Computed values

r²SCAN on HSE06 geometries predicts that germanium substituting for aluminum paired with a nitrogen vacancy defect in wurtzite aluminum nitride (charge +1, spin 1/2, about Cs symmetry, nucleus: N with 4 Al at 1.86 to 1.92 Å, 4.36 Å from the atom with the most spin, mean of 2 alike) (remark: in a test radical the isotropic part was over 25% off the all-electron value) has an a_iso(¹⁴N) of 9.82 MHz and a dipolar hyperfine coupling T of ¹⁴N (A∥ = A_iso + 2T) of 1.30 MHz.
PBEsol on HSE06 geometries gives beryllium substituting for boron paired with hydrogen at an interstitial site in boron nitride (#216) (charge -1, spin 1/2, about C3v symmetry, nucleus: N with 4 B at 1.55 to 1.57 Å, 3.19 Å from the atom with the most spin, mean of 3 alike) (remark: this charge is never the stable one) an a_iso(¹⁴N) of 8.61 MHz, a dipolar hyperfine coupling T of ¹⁴N (A∥ = A_iso + 2T) of 0.41 MHz, a ¹⁴N nuclear quadrupole coupling constant of -0.27 MHz and a Voronoi spin population of the atom of 0.008 electrons.